Simulation summary

Ti3Nb3Ta2C6 in #6
functional: MS0
remark: doubtful: it includes the strain energy of another functional's geometry
Ti3TaC3–Nb3TaC3 mixing energy (Cmcm endmembers as reference): -11.45 meV/atom

Ti5NbTa2C6 in #38
functional: r²SCAN+SOC
remark: doubtful: it includes the strain energy of another functional's geometry
Ti3TaC3–Nb3TaC3 mixing energy (Cmcm endmembers as reference): -15.98 meV/atom